Calculated properties

formula, case, method, remark, peak cross-section of the O K-edge absorption (1st of 3 peaks) [Mb], peak cross-section of the O K-edge absorption (2nd of 3 peaks) [Mb], peak cross-section of the O K-edge absorption (3rd of 3 peaks) [Mb]
glassy InGaZnO4, "O atom (neighbours Ga at 1.90 Å (which has 4 O), Zn at 2.14 Å (4 O), In at 2.18 Å (4 O), Zn at 2.22 Å (4 O); 2.51 Å from the defect) at an O vacancy (charge +2; the missing O was bonded to 1 Ga and 3 Zn; nearest metals Zn at 2.1 Å, Zn at 2.1 Å, Ga at 2.1 Å, Zn at 2.3 Å and Ga at 3.1 Å), broadened by 1 eV, energy scale aligned to the experimental peak of ZnO", LAK with a full core hole on r2SCAN geometries, not checked against measurements; a learned potential made the glass, 1.22, 0.85, 0.44